FePt2Zn (space group No. 47), 120° spin-spiral state
functional: r2SCAN meta-GGA
net magnetic moment: 0.00 μB/atom

BeZnSiGeAs4 (space group No. 1)
functional: DFT (PBEsol)
mean electron effective mass: 0.32 m_e